Computed values

SnSi$_{2}$Ge$_{3}$ in P3m1, +2.4% strain applied along the [1$\bar{1}$00] axis | GGA-PBEsol | N(E) within ~0.2 eV of E$_{F}$: 0.050 states/eV per atom | elastic strain energy: 4.465 meV/atom | uniaxial stress (tension positive): 2.576 GPa
SnMg$_{5}$CaGeO$_{2}$ in Amm2 | GGA-PBEsol | N(E) within ~0.2 eV of E$_{F}$: 0.121 states/eV per atom | G$_{VRH}$: 47.94 GPa | polycrystalline Young's modulus (Hill): 117.7 GPa
PbHgSSe in Pmm2 | GGA-PBEsol | N(E) within ~0.2 eV of E$_{F}$: 0.201 states/eV per atom | mean carrier speed at the Fermi energy: 6.139 10⁵ m/s
BaPt5 in P6/mmm | GGA-PBEsol | N(E) within ~0.2 eV of E$_{F}$: 0.631 states/eV per atom